Computed values

* low-density amorphous InGaZnO4 (5.53 g/cm³), Zn atom (bonded to 4 O; 3.60 Å from the defect) at an O vacancy holding two H (charge +2; as one H on metal and a hydroxyl; the missing O was bonded to 2 In and 2 Zn; nearest metals In at 1.9 Å, In at 2.1 Å, Zn at 2.4 Å, Zn at 3.1 Å and Ga at 3.6 Å): r2SCAN meta-GGA (remark: such values missed their lab check; a learned potential made the glass) quadrupole coupling C_Q of ⁶⁷Zn 34.9 MHz, field-gradient asymmetry η 0.29